Crystal & Case & Method & Remark & Result \\
\hline
the gas-phase reaction BMe2(NiPr2) → BHMe2 + iPrN=CMe2 & - & PBE0-D3(BJ) & not checked against measurements & Δ‡H at 298 K (one step) 201.7 kJ/mol; ΔS^‡ for one step at 298 K, 1 bar 0 J/(mol K) \\
the gas-phase reaction P(vinyl)3 → PH(vinyl)2 + C2H2 & - & CCSD(T)//PBE0-D3(BJ) & not checked against measurements & Δ‡H at 298 K (one step) 292.0 kJ/mol \\
gas-phase reaction P(NMe2)3 + NH3 → P(NH2)(NMe2)2 + HNMe2 & - & CCSD(T)//PBE0-D3(BJ) & not checked against measurements; the barrier from the reactants' complex may be much higher & one-step activation enthalpy at 298 K relative to the separated reactants 184.8 kJ/mol \\
gas-phase reaction SeBr2 + H2O → SeBr(OH) + HBr & - & CCSD(T)//PBE0-D3(BJ) & not checked against measurements; the barrier from the reactants' complex may be much higher & one-step activation enthalpy at 298 K relative to the separated reactants 100.8 kJ/mol \\
the gas-phase reaction B(NEtMe)3 → B(NHMe)(NEtMe)2 + C2H4 & - & r2SCAN-D4//PBE0-D3(BJ) & not checked against measurements & Δ‡H at 298 K (one step) 282.1 kJ/mol \\
gas-phase reaction SiI3OCH3 → SiHI3 + HCHO & - & CCSD(T)//PBE0-D3(BJ) & the same calculation in ωB97M-V missed its lab check on main-group barriers & one-step enthalpy of activation, 298 K 327.8 kJ/mol \\
gas-phase ligand exchange Cu(dmap)2 + SiH2Cl2 → Cu(dmap)Cl + SiH2ClOCH(CH2N(CH3)2)(CH3) & dmap: 1-dimethylamino-2-propoxide & r2SCAN-D4//ωB97X-D3(BJ) & not checked against measurements; the saddle lies below the separated products & enthalpic barrier at 298 K from infinitely separated reactants along the doublet reaction path -44.3 kJ/mol \\
the gas-phase reaction Si(CH3)3(N(C(CH3)(NCH(CH3)2))(CH(CH3)2)) → Si(CH3)3(N(C(CH3)(NH))(CH(CH3)2)) + CH3CHCH2 & - & optB88-vdW//PBE0-D3(BJ) & the same calculation in ωB97M-V missed its lab check on main-group barriers & one-step enthalpy of activation, 298 K 241.7 kJ/mol \\
gas-phase reaction HfI4 + Si(NH2)(OSiH3)3 → Hf(NH2)I3 + SiI(OSiH3)3 & second reactant: a molecular model of an amino group on oxide; surface modeled: silicon oxynitride & PW6B95-D3(BJ)//ωB97X-D3(BJ) & not checked against measurements; the saddle lies below the separated products; another of the model's groups binds in the highest saddle, which may lie too low & enthalpy of activation at 298 K (singlet pathway, from separated reactants) 1.1 kJ/mol \\
gas-phase reaction CoF2 + H2 → CoHF + HF & - & r2SCAN-D4//PBE0-D3(BJ) & not checked against measurements; the saddle lies below the separated products; the program warned about an electronic state; oxidative addition wasn't searched & one-step activation enthalpy at 298 K relative to the separated reactants 87.3 kJ/mol \\
gas-phase reaction Si2H6 → SiH3SiH + H2 & - & r2SCAN+rVV10//PBE0-D3(BJ) & the same calculation in ωB97M-V missed its lab check on main-group barriers; the saddle lies below the separated products & one-step enthalpy of activation, 298 K 197.7 kJ/mol \\
gas-phase reaction PH2Ph → PH + C6H6 & - & ωB97M(2)//PBE0-D3(BJ) & not checked against measurements; a structure keeps a stray imaginary mode; the products need a change of spin & Δ‡H at 298 K (one step) 260.5 kJ/mol \\
gas-phase reaction Cu(NEt2) → Cu(NHEt) + C2H4 & - & r2SCAN-D4//PBE0-D3(BJ) & not checked against measurements; the program warned about an electronic state & Δ‡H at 298 K (one step) 200.7 kJ/mol \\
gas-phase reaction Si3H8 → Si2H6 + SiH2 & - & r2SCAN-D4//ωB97M-V & the same calculation in ωB97M-V missed its lab check on main-group barriers; the saddle lies below the separated products & one-step enthalpy of activation, 298 K 165.0 kJ/mol \\
gas-phase reaction Ga(NEt2)3 + HF → GaF(NEt2)2 + HNEt2 & - & ωB97M-V//PBE0-D3(BJ) & not checked against measurements; the reactants first form a complex; the barrier from the reactants' complex may be much higher & one-step activation enthalpy at 298 K relative to the separated reactants -48.0 kJ/mol; Δ‡G (one step, 298 K, 1 bar, from separated reactants) -5 kJ/mol; Δ‡G (one step, 500 K, 1 bar, from separated reactants) 27 kJ/mol; Δ‡G (one step, 700 K, 1 bar, from separated reactants) 58 kJ/mol \\
gas-phase reaction Li(OEt) → LiH + MeCHO & - & PBE0-D3(BJ) & not checked against measurements; the saddle lies below the separated products & Δ‡H at 298 K (one step) 137.6 kJ/mol; ΔS^‡ for one step at 298 K, 1 bar 10 J/(mol K) \\
gas-phase reaction EtCpH → cyclo[C(CHCH3)CHCHCHCH] + H2 & EtCpH: 1-ethylcyclopentadiene & ωB97M(2)//PBE0-D3(BJ) & the same calculation in ωB97M-V missed its lab check on main-group barriers & one-step enthalpy of activation, 298 K 410.5 kJ/mol \\
the gas-phase reaction TiI4 + H2S → TiI3(SH) + HI & - & PBE0-D3(BJ) & not checked against measurements; the barrier from the reactants' complex may be much higher & one-step activation enthalpy at 298 K relative to the separated reactants 66.1 kJ/mol; S(TS) − ΣS(separated reactants) at 298 K and 1 bar, one step -130 J/(mol K) \\
the gas-phase silylation Ta(N(CH3)2)5 + SiH4 → Ta(N(CH3)2)4(SiH3) + HN(CH3)2 & - & PW6B95-D3(BJ)//ωB97X-D3(BJ) & not checked against measurements & enthalpy of activation at 298 K (singlet pathway, from separated reactants) 113.8 kJ/mol \\
gas-phase H2O activation by Ru(CO)3 through oxidative addition to yield RuH(OH)(CO)3 & - & PW6B95-D3(BJ)//ωB97X-D3(BJ) & the same calculation in ωB97M-V missed its lab check on activation energies & enthalpy of activation at 298 K (singlet pathway, from separated reactants) -2.4 kJ/mol \\
the gas-phase reaction Ta(NtBu)(NEtMe)3 + H2 → Ta(NtBu)H(NEtMe)2 + HNEtMe & - & PBE0-D3(BJ) & not checked against measurements & one-step activation enthalpy at 298 K relative to the separated reactants 91.3 kJ/mol; S(TS) − ΣS(separated reactants) at 298 K and 1 bar, one step -124 J/(mol K) \\
gas-phase reaction Ni(acac)2 → Ni(acac)(CH3) + CH3C(O)CHCO & acac: acetylacetonate & r2SCAN+rVV10//PBE0-D3(BJ) & the same calculation in ωB97M-V missed its lab check on main-group barriers; the saddle lies below the separated products; a ground state's spin is unsure; a bond opens before this saddle, over an unknown barrier; the products need a change of spin & one-step enthalpy of activation, 298 K 166.3 kJ/mol \\
the gas-phase reaction Ti(nPr)Cl3 → TiHCl3 + propene & - & ωB97M(2)//PBE0-D3(BJ) & not checked against measurements; the saddle lies below the separated products & Δ‡H at 298 K (one step) 125.4 kJ/mol \\
gas-phase reaction ZnH(OiPr) → Zn + iPrOH & - & PBE0-D3(BJ) & not checked against measurements & Δ‡H at 298 K (one step) 255.7 kJ/mol; ΔS^‡ for one step at 298 K, 1 bar 16 J/(mol K) \\